Computed values

At the DFT (LDA) level, trigonal MgZn2Se3 (P3m1) shows an elastic constant C13 of 47.51 GPa, an elastic constant C33 of 117.0 GPa and an elastic constant C44 of 13.99 GPa.